Calculated properties

According to HSE, the complex formed by the Mn interstitial and Au on a lattice site (Mn$_\text{i}$–Au$_\text{Si}$) in diamond cubic Si (Fd$\bar{3}$m) (charge -1, spin 5/2, about C3v symmetry, nucleus: Si with 4 Si at 2.36 Å, 4.51 Å from the atom with the most spin, mean of 3 alike) (remark: sensitive to the k-mesh; the isotropic part lacks core polarization) has a principal ²⁹Si hyperfine value (smallest in size) of -1.49 MHz, a principal ²⁹Si hyperfine value (middle in size) of -1.59 MHz and a principal ²⁹Si hyperfine value (largest in size) of -2.18 MHz.